| formula | space group | theory | result |
|---|---|---|---|
| monoclinic C₈H₅NO₃ | P2₁/c, no. 14 | r2SCAN+rVV10 shifted to the HSE06 gap | refractive index at long wavelengths 1.85; electronic permittivity 3.41; refractive index at 589 nm 1.95; birefringence at long wavelengths 0.521; birefringence at 589 nm 0.653; Abbe number 8.0 |
| monoclinic AgSrO₂ | C2/m, no. 12 | r2SCAN shifted to the HSE06 gap | refractive index at long wavelengths 2.82; electronic permittivity 7.97; refractive index at 589 nm 2.85; birefringence at long wavelengths 1.406; birefringence at 589 nm 1.723; onset of direct absorption at 1 per μm 1.65 eV |
| rhombohedral Pu₃ScNa₄S₈ | R-3m, no. 166 | r2SCAN shifted to the HSE06 gap | refractive index at long wavelengths 2.34; electronic permittivity 5.48; refractive index at 589 nm 2.79; birefringence at long wavelengths 0.306; birefringence at 589 nm 0.714; onset of direct absorption at 1 per μm 2.12 eV |
| monoclinic C₈H₁₈Cd₂Cl₄N₂O₆ | P2₁/c, no. 14 | r2SCAN+rVV10 shifted to the HSE06 gap | refractive index at long wavelengths 1.67; electronic permittivity 2.80; refractive index at 589 nm 1.69; birefringence at long wavelengths 0.061; birefringence at 589 nm 0.064; Abbe number 50 |
| trigonal MnCoZnF₆ | P-31c, no. 163 | r2SCAN+U shifted to the HSE06 gap | refractive index at long wavelengths 1.53; electronic permittivity 2.33; refractive index at 589 nm 1.54; birefringence at long wavelengths 0.025; birefringence at 589 nm 0.026; Abbe number 66 |
| orthorhombic ScYS₃ | Pnma, no. 62 | r2SCAN shifted to the HSE06 gap | refractive index at long wavelengths 2.73; electronic permittivity 7.48; refractive index at 589 nm 3.01; birefringence at long wavelengths 0.067; birefringence at 589 nm 0.087; onset of direct absorption at 1 per μm 2.29 eV |
| orthorhombic AlMgRbF₆ | Imma, no. 74 | r2SCAN shifted to the HSE06 gap | refractive index at long wavelengths 1.38; electronic permittivity 1.89; refractive index at 589 nm 1.38; birefringence at long wavelengths 0.004; birefringence at 589 nm 0.004; Abbe number 130 |
| tetragonal MgCuO₂ | I4₁/amd, no. 141 | r2SCAN shifted to the HSE06 gap | refractive index at long wavelengths 2.31; electronic permittivity 5.31; refractive index at 589 nm 2.49; birefringence at long wavelengths 0.677; birefringence at 589 nm 0.882; Abbe number 8.0 |
| orthorhombic Li₂SiOS₂ | Cmc2₁, no. 36 | r2SCAN shifted to the HSE06 gap | refractive index at long wavelengths 1.88; electronic permittivity 3.54; refractive index at 589 nm 1.92; birefringence at long wavelengths 0.172; birefringence at 589 nm 0.193; Abbe number 31 |
| KAgY2Br8 | P2/m | r2SCAN+rVV10 shifted to the HSE06 gap | refractive index at long wavelengths 1.86; electronic permittivity 3.45; refractive index at 589 nm 1.90; birefringence at long wavelengths 0.091; birefringence at 589 nm 0.105; Abbe number 26 |
| monoclinic ZrMgNa₂S₄ | P2/m, no. 10 | r2SCAN shifted to the HSE06 gap | refractive index at long wavelengths 2.38; electronic permittivity 5.68; refractive index at 589 nm 2.65; birefringence at long wavelengths 0.201; birefringence at 589 nm 0.445; onset of direct absorption at 1 per μm 2.09 eV |
| rhombohedral Sr₃In₂Se₆O₁₈ | R-3c, no. 167 | r2SCAN shifted to the HSE06 gap | refractive index at long wavelengths 1.78; electronic permittivity 3.18; refractive index at 589 nm 1.81; birefringence at long wavelengths 0.109; birefringence at 589 nm 0.117; Abbe number 39 |
| orthorhombic Pr₄O₄Se₃ | Amm2, no. 38 | r2SCAN shifted to the HSE06 gap | refractive index at long wavelengths 2.61; electronic permittivity 6.81; refractive index at 589 nm 3.11; birefringence at long wavelengths 0.975; birefringence at 589 nm 1.954; onset of direct absorption at 1 per μm 2.39 eV |
| trigonal HgBiTeI | P3m1, no. 156 | r2SCAN+rVV10 shifted to the HSE06 gap | refractive index at long wavelengths 3.16; electronic permittivity 9.98; refractive index at 589 nm 4.18; birefringence at long wavelengths 0.100; birefringence at 589 nm 0.110; onset of direct absorption at 1 per μm 1.78 eV |
| monoclinic Pm₂PrRb₃Te₆ | C2/m, no. 12 | r2SCAN+rVV10 shifted to the HSE06 gap | refractive index at long wavelengths 2.48; electronic permittivity 6.16; refractive index at 589 nm 2.82; birefringence at long wavelengths 0.169; birefringence at 589 nm 0.320; onset of direct absorption at 1 per μm 2.65 eV |
| monoclinic Zr₂CrNaF₁₁ | C2/m, no. 12 | r2SCAN+U shifted to the HSE06 gap | refractive index at long wavelengths 1.49; electronic permittivity 2.21; refractive index at 589 nm 1.50; birefringence at long wavelengths 0.035; birefringence at 589 nm 0.038; Abbe number 54 |
| WMoTeSe3 | P3m1 | r2SCAN+rVV10 shifted to the HSE06 gap | refractive index at long wavelengths 3.68; electronic permittivity 13.6; refractive index at 589 nm 4.30; birefringence at long wavelengths 0.767; birefringence at 589 nm 1.049; onset of direct absorption at 1 per μm 1.42 eV |
| monoclinic Cr₂FeNaO₈ | C2/m, no. 12 | r2SCAN+U shifted to the HSE06 gap | refractive index at long wavelengths 2.17; electronic permittivity 4.69; refractive index at 589 nm 2.30; birefringence at long wavelengths 0.066; birefringence at 589 nm 0.100; Abbe number 10 |
| monoclinic Ba₂SiTe₄ | P2₁/m, no. 11 | r2SCAN+rVV10 shifted to the HSE06 gap | refractive index at long wavelengths 2.59; electronic permittivity 6.70; refractive index at 589 nm 2.86; birefringence at long wavelengths 0.067; birefringence at 589 nm 0.078; onset of direct absorption at 1 per μm 1.89 eV |
| monoclinic K₆Si₂OS₆ | P2₁/c, no. 14 | r2SCAN+rVV10 shifted to the HSE06 gap | refractive index at long wavelengths 1.84; electronic permittivity 3.39; refractive index at 589 nm 1.89; birefringence at long wavelengths 0.106; birefringence at 589 nm 0.121; Abbe number 26 |
| orthorhombic PdRaF₄ | Cmc2₁, no. 36 | r2SCAN shifted to the HSE06 gap | refractive index at long wavelengths 1.73; electronic permittivity 3.00; refractive index at 589 nm 1.79; birefringence at long wavelengths 0.178; birefringence at 589 nm 0.237; Abbe number 15 |
| RaSrTe2 | R-3m | r2SCAN+rVV10 shifted to the HSE06 gap | refractive index at long wavelengths 2.31; electronic permittivity 5.34; refractive index at 589 nm 2.49; birefringence at long wavelengths 0.012; birefringence at 589 nm 0.023; onset of direct absorption at 1 per μm 2.95 eV |
| rhombohedral La₂TeF₄ | R-3m, no. 166 | r2SCAN shifted to the HSE06 gap | refractive index at long wavelengths 2.14; electronic permittivity 4.59; refractive index at 589 nm 2.25; birefringence at long wavelengths 0.056; birefringence at 589 nm 0.053; Abbe number 14 |
| orthorhombic PdCuBiTe₃ | P2₁2₁2₁, no. 19 | r2SCAN shifted to the HSE06 gap + spin-orbit coupling | refractive index at long wavelengths 5.52; electronic permittivity 30.4; refractive index at 589 nm 3.82; birefringence at long wavelengths 0.486; birefringence at 589 nm 0.139; onset of direct absorption at 1 per μm 0.67 eV |